First-principles data

Ti3TaSn2 (Cmmm) by r2SCAN => L* 78, CIE a* 1, color parameter b* 6, C* (CIELAB color) 6